crystal  case  theory  remark  mean H-Cu ICOHP (added H bonded to 3 Cu) [eV]  mean H-Cu bond order ICOBI (added H bonded to 3 Cu)
Cu(100) + 15.8 H/nm² (adsorbed on the bare surface)  1.01 nm² surface cell  r²SCAN+rVV10  a rebuilt layer, which a real surface needn't reach; from a provisional projection  -1.33  0.17